Within DFT (PBE), orthorhombic MnMgF4 (space group Cmmm) is found to have a largest spin moment on one atom of 4.583 μB.
the tetragonal Ga2InSb3 (100) surface (space group I-4m2) (d_slab = 8.7 Å) was studied in DFT-LDA, where its surface energy equals 0.60 J/m2.
A neutral Cu interstitial in zinc-blende InAs (space group F-43m) (32-atom cell) was studied in DFT (PBEsol), where its largest shift of a host atom equals 0.044 Å.
Within DFT (r2SCAN), hexagonal MnHfGe (space group P-62m) is found to have a density of states within about 0.2 eV of the Fermi level of 0.334 states/eV per atom, a spin polarisation near the Fermi level of 44.88 % and a largest spin moment on one atom of 3.092 μB.